{"compound": "TiTaS3", "space_group": "P21/m", "method": "r2SCAN meta-GGA", "absorption cross section per unit volume of a small sphere in water from 400 to 700 nm [μm²/μm³]": 17, "absorption cross section per unit volume of a small sphere in water from 700 to 1350 nm [μm²/μm³]": 10}
{"compound": "La2Pt6Sn", "space_group": "C2/m", "method": "r2SCAN meta-GGA", "absorption cross section per unit volume of a small sphere in water from 400 to 700 nm [μm²/μm³]": 15, "absorption cross section per unit volume of a small sphere in water from 700 to 1350 nm [μm²/μm³]": 4.3}
{"compound": "Sc4Pt2AgGa", "space_group": "#166", "method": "r2SCAN meta-GGA", "absorption cross section per unit volume of a small sphere in water from 400 to 700 nm [μm²/μm³]": 23, "absorption cross section per unit volume of a small sphere in water from 700 to 1350 nm [μm²/μm³]": 9.0}
{"compound": "Zr5Pb3Sb", "space_group": "P63/mcm", "method": "r2SCAN meta-GGA", "absorption cross section per unit volume of a small sphere in water from 400 to 700 nm [μm²/μm³]": 12, "absorption cross section per unit volume of a small sphere in water from 700 to 1350 nm [μm²/μm³]": 5.0}
{"compound": "W2RhIr", "space_group": "#47", "method": "r2SCAN meta-GGA", "absorption cross section per unit volume of a small sphere in water from 400 to 700 nm [μm²/μm³]": 8.5, "absorption cross section per unit volume of a small sphere in water from 700 to 1350 nm [μm²/μm³]": 4.2}
{"compound": "CaMn6Ge6", "space_group": "P6/mmm", "method": "r2SCAN meta-GGA", "absorption cross section per unit volume of a small sphere in water from 400 to 700 nm [μm²/μm³]": 14, "absorption cross section per unit volume of a small sphere in water from 700 to 1350 nm [μm²/μm³]": 4.7}
{"compound": "SrAu4Cd2", "space_group": "#139", "method": "r2SCAN meta-GGA", "absorption cross section per unit volume of a small sphere in water from 400 to 700 nm [μm²/μm³]": 20, "absorption cross section per unit volume of a small sphere in water from 700 to 1350 nm [μm²/μm³]": 4.8}
{"compound": "Sr2AgZn3Si4", "space_group": "#115", "method": "r2SCAN meta-GGA", "absorption cross section per unit volume of a small sphere in water from 400 to 700 nm [μm²/μm³]": 13, "absorption cross section per unit volume of a small sphere in water from 700 to 1350 nm [μm²/μm³]": 6.2}
{"compound": "Mo2Cr3C2", "space_group": "#12", "method": "r2SCAN meta-GGA", "absorption cross section per unit volume of a small sphere in water from 400 to 700 nm [μm²/μm³]": 9.3, "absorption cross section per unit volume of a small sphere in water from 700 to 1350 nm [μm²/μm³]": 3.4}
{"compound": "TiNbB3", "space_group": "Cmcm", "method": "r2SCAN meta-GGA", "absorption cross section per unit volume of a small sphere in water from 400 to 700 nm [μm²/μm³]": 13, "absorption cross section per unit volume of a small sphere in water from 700 to 1350 nm [μm²/μm³]": 4.8}
{"compound": "YZrIr", "space_group": "Pnma", "method": "r2SCAN meta-GGA", "absorption cross section per unit volume of a small sphere in water from 400 to 700 nm [μm²/μm³]": 14, "absorption cross section per unit volume of a small sphere in water from 700 to 1350 nm [μm²/μm³]": 6.8}
{"compound": "La2RuAgC", "space_group": "P4/mmm", "method": "r2SCAN meta-GGA", "absorption cross section per unit volume of a small sphere in water from 400 to 700 nm [μm²/μm³]": 23, "absorption cross section per unit volume of a small sphere in water from 700 to 1350 nm [μm²/μm³]": 5.7}
{"compound": "Y3Mg3Ir2Cu", "space_group": "#189", "method": "r2SCAN meta-GGA", "absorption cross section per unit volume of a small sphere in water from 400 to 700 nm [μm²/μm³]": 16, "absorption cross section per unit volume of a small sphere in water from 700 to 1350 nm [μm²/μm³]": 4.9}
{"compound": "HfTiIrPd", "space_group": "#216", "method": "r2SCAN meta-GGA", "absorption cross section per unit volume of a small sphere in water from 400 to 700 nm [μm²/μm³]": 20, "absorption cross section per unit volume of a small sphere in water from 700 to 1350 nm [μm²/μm³]": 5.5}
{"compound": "CaLaTe2", "space_group": "R-3m", "method": "r2SCAN+rVV10", "absorption cross section per unit volume of a small sphere in water from 400 to 700 nm [μm²/μm³]": 6.7, "absorption cross section per unit volume of a small sphere in water from 700 to 1350 nm [μm²/μm³]": 22}
{"compound": "SrNiGeSi2", "space_group": "#107", "method": "r2SCAN meta-GGA", "absorption cross section per unit volume of a small sphere in water from 400 to 700 nm [μm²/μm³]": 13, "absorption cross section per unit volume of a small sphere in water from 700 to 1350 nm [μm²/μm³]": 5.7}
{"compound": "Y4GaGe3", "space_group": "Pmm2", "method": "r2SCAN meta-GGA", "absorption cross section per unit volume of a small sphere in water from 400 to 700 nm [μm²/μm³]": 13, "absorption cross section per unit volume of a small sphere in water from 700 to 1350 nm [μm²/μm³]": 8.2}
{"compound": "NbRu2Pd", "space_group": "#123", "method": "r2SCAN meta-GGA", "absorption cross section per unit volume of a small sphere in water from 400 to 700 nm [μm²/μm³]": 7.0, "absorption cross section per unit volume of a small sphere in water from 700 to 1350 nm [μm²/μm³]": 3.1}
{"compound": "HfOsAs", "space_group": "#189", "method": "r2SCAN meta-GGA", "absorption cross section per unit volume of a small sphere in water from 400 to 700 nm [μm²/μm³]": 10, "absorption cross section per unit volume of a small sphere in water from 700 to 1350 nm [μm²/μm³]": 5.0}
{"compound": "CrSi2-type WAl2", "method": "r2SCAN meta-GGA", "absorption cross section per unit volume of a small sphere in water from 400 to 700 nm [μm²/μm³]": 16, "absorption cross section per unit volume of a small sphere in water from 700 to 1350 nm [μm²/μm³]": 6.0}
{"compound": "ScZrCu4Ga2", "space_group": "#187", "method": "r2SCAN meta-GGA", "absorption cross section per unit volume of a small sphere in water from 400 to 700 nm [μm²/μm³]": 12, "absorption cross section per unit volume of a small sphere in water from 700 to 1350 nm [μm²/μm³]": 7.2}
{"compound": "W3Mo5", "space_group": "#25", "method": "r2SCAN meta-GGA", "absorption cross section per unit volume of a small sphere in water from 400 to 700 nm [μm²/μm³]": 9.2, "absorption cross section per unit volume of a small sphere in water from 700 to 1350 nm [μm²/μm³]": 4.9}
{"compound": "Y4AlSeS2", "space_group": "#10", "method": "r2SCAN meta-GGA", "absorption cross section per unit volume of a small sphere in water from 400 to 700 nm [μm²/μm³]": 27, "absorption cross section per unit volume of a small sphere in water from 700 to 1350 nm [μm²/μm³]": 9.4}
{"compound": "Zr6MoIr5", "space_group": "#65", "method": "r2SCAN meta-GGA", "absorption cross section per unit volume of a small sphere in water from 400 to 700 nm [μm²/μm³]": 12, "absorption cross section per unit volume of a small sphere in water from 700 to 1350 nm [μm²/μm³]": 5.5}
{"compound": "C15 PuAl2", "method": "r2SCAN meta-GGA", "absorption cross section per unit volume of a small sphere in water from 400 to 700 nm [μm²/μm³]": 13, "absorption cross section per unit volume of a small sphere in water from 700 to 1350 nm [μm²/μm³]": 5.0}
{"compound": "ScMgGa", "space_group": "P63/mmc", "method": "r2SCAN meta-GGA", "absorption cross section per unit volume of a small sphere in water from 400 to 700 nm [μm²/μm³]": 17, "absorption cross section per unit volume of a small sphere in water from 700 to 1350 nm [μm²/μm³]": 5.5}
{"compound": "Hf4Rh7Sn6", "space_group": "#229", "method": "r2SCAN meta-GGA", "absorption cross section per unit volume of a small sphere in water from 400 to 700 nm [μm²/μm³]": 12, "absorption cross section per unit volume of a small sphere in water from 700 to 1350 nm [μm²/μm³]": 2.9}
{"compound": "MgHfNiRh", "space_group": "#216", "method": "r2SCAN meta-GGA", "absorption cross section per unit volume of a small sphere in water from 400 to 700 nm [μm²/μm³]": 18, "absorption cross section per unit volume of a small sphere in water from 700 to 1350 nm [μm²/μm³]": 8.8}
{"compound": "CaNiRh2C", "space_group": "#123", "method": "r2SCAN meta-GGA", "absorption cross section per unit volume of a small sphere in water from 400 to 700 nm [μm²/μm³]": 18, "absorption cross section per unit volume of a small sphere in water from 700 to 1350 nm [μm²/μm³]": 3.4}
{"compound": "Mg12In3Ga", "space_group": "#123", "method": "r2SCAN meta-GGA", "absorption cross section per unit volume of a small sphere in water from 400 to 700 nm [μm²/μm³]": 7.5, "absorption cross section per unit volume of a small sphere in water from 700 to 1350 nm [μm²/μm³]": 1.8}
{"compound": "Ca2Zn6Ga", "space_group": "P-3m1", "method": "r2SCAN meta-GGA", "absorption cross section per unit volume of a small sphere in water from 400 to 700 nm [μm²/μm³]": 15, "absorption cross section per unit volume of a small sphere in water from 700 to 1350 nm [μm²/μm³]": 2.6}
{"compound": "CoRh4ZnGa2", "space_group": "P4/mmm", "method": "r2SCAN meta-GGA", "absorption cross section per unit volume of a small sphere in water from 400 to 700 nm [μm²/μm³]": 14, "absorption cross section per unit volume of a small sphere in water from 700 to 1350 nm [μm²/μm³]": 4.7}